DFT results

formula & functional & remark & step-foot adsorption energy, E$_{ads}$ = E(slab+atom) − E(slab) − E(atom) [eV] \\
\hline
single Au adatom at a close-packed step on Au(100) & PBEsol & the same calculation in r2SCAN+rVV10 missed its lab check on metal adatoms & -3.524 \\
isolated Ir adatom at the B-type step (triangular microfacet) on Hf(0001) & RPBE & the same calculation in r2SCAN+rVV10 missed its lab check on metal adatoms; the adatom is metastable, as it's lower once it enters or rearranges the surface & -8.296 \\
stepped V(110) surface with a single Mo adatom at a close-packed step & RPBE & the same calculation in r2SCAN+rVV10 missed its lab check on metal adatoms; the adatom is metastable, as it's lower once it enters or rearranges the surface; the program warned about an electronic state & -5.420 \\
stepped Cu(100) surface with a single Ta adatom at a close-packed step & PBEsol & the same calculation in r2SCAN+rVV10 missed its lab check on metal adatoms; the adatom is metastable, as it's lower once it enters or rearranges the surface; functionals disagree on its spin & -6.133 \\
lone Co adatom at a square-microfaceted A step on Mg(0001) & RPBE & the same calculation in r2SCAN+rVV10 missed its lab check on metal adatoms; the adatom is metastable, as it's lower once it enters or rearranges the surface & -2.903 \\
stepped Ag(100) surface with a single In adatom at a close-packed step & r2SCAN+rVV10 & this method missed its lab check on metal adatoms & -3.045 \\
a single Au adatom at an A step (with a square microfacet) of Re(0001) & r2SCAN+rVV10 & this method missed its lab check on metal adatoms & -4.578 \\
isolated Zn adatom at the B-type step (triangular microfacet) on Ir(111) & PBEsol & the same calculation in r2SCAN+rVV10 missed its lab check on metal adatoms & -2.728 \\